Computed values

MACE-MPA-0 (machine-learned potential) predicts that Pb2HgZn2Te5 in R3m, No. 160 has a formation energy of -0.3 eV atom⁻¹.
DFT-LDA gives SNF3 in Pnma (at 2 GPa) a cell volume per atom of 12 Å³ per atom.
MACE-MPA-0 (machine-learned potential) predicts that AlB2-type ScB2 in P6/mmm, No. 191 has a formation energy of -0.9 eV atom⁻¹. Experimentally, it has a formation enthalpy of -307 kJ/mol (AlB2 type, solution calorimetry).
vdW-DF gives ordered Sc0.25Al0.75N in R3m, No. 160 a calculated bandgap of 3.2 eV.
DFT (PBEsol) predicts that Tl2SbBi in P-4m2 (remark: without LO-TO splitting) has a highest optical phonon frequency at Γ of 134 cm⁻¹.
AM05 gives Rb2K2Ag2AsP in P1, No. 1 (P1 ordered phase, 50% dissimilar pairs) (remark: doubtful: it includes the strain energy of another functional's geometry) a relative energy vs. Pm ordering of 0.205 meV per atom.
r2SCAN meta-GGA gives PtCo2PdNi4 in Pmmm, No. 47 (under uniaxial strain of -1% in the [100] direction) a calculated bandgap of 0.0 eV.
PET-OMat-S (machine-learned potential) predicts that HgCd6S7 in R3m, No. 160 has a Hill shear modulus of 17.73 GPa, a Young's modulus E in the Hill approximation of 47.84 GPa, a second-order elastic constant C11 of 77.92 GPa, a second-order elastic constant C12 of 43.71 GPa, a second-order elastic constant C13 of 36.20 GPa and a second-order elastic constant C33 of 86.75 GPa.
DFT (PBEsol) gives Ca4SnTe5 in I4/mmm (at 4.5 GPa) an orientationally averaged effective hole mass (harmonic average) of 0.069 m_0.
AM05 predicts that Sc2CrCu9 in P4/mmm, No. 123 has a magnetic moment per atom of 0.4 μ_B/atom.
HSE06 hybrid DFT gives HfPdCu in I4mm, No. 107 a cell volume per atom of 16 Å³ per atom.
MACE-MPA-0+D3(BJ) (machine-learned potential) predicts that C4H20B4F2N2O6 in P-1, No. 2 (pressure: 3 GPa) has a B0 of 20 GPa.
mBEEF predicts that Ti5Co4Al in P4/mmm, No. 123 (remark: doubtful: it includes the strain energy of another functional's geometry) has a formation energy of -0.5 eV atom⁻¹.
r2SCAN meta-GGA predicts that Mg2AgAu3Cu10 in Cm has a DOS within ~0.4 eV of EF of 0.309 states/eV per atom.
PET-OMat-S (machine-learned potential) predicts that SnSSe in Pm, No. 6 (remark: doubtful: it includes the strain energy of another functional's geometry) has a formation energy of -0.3 eV atom⁻¹.
revTPSS gives InAlPAs in P3m1 a calculated bandgap of 1.0 eV.